| Crystal | Symmetry | Theory | Remark | In4GaP3Sb2–In4AlP3Sb2 mixing energy (Imm2 endmembers as reference) [meV/atom] |
|---|---|---|---|---|
| ordered In0.8Al0.1Ga0.1P0.6Sb0.4 | C2, no. 5 | DFT (PBEsol) | doubtful: it relaxed to a cell whose proportions differ from the given one's by over 8% | 0.368 |